Simulation summary

hybrid DFT (HSE06) run on monoclinic HfO2 (P21/c), W–vacancy defect pair (W_Hf–Va_O), charge 0, spin 1, on the O site with 4 Hf at a mean 2.20 Å, about C1 symmetry, nucleus: Hf with 7 O at 2.04 to 2.25 Å, 3.4 Å from the atom with the most spin (remark: hardly checked against measurements for such a metal; the isotropic part lacks core polarization) finished: ¹⁷⁷Hf principal hyperfine coupling constant (smallest in magnitude) = 10.9 MHz, hafnium-177 hyperfine interaction tensor eigenvalue with the middle absolute value = 11.4 MHz, principal component of A(¹⁷⁷Hf) with the largest absolute value = 12.1 MHz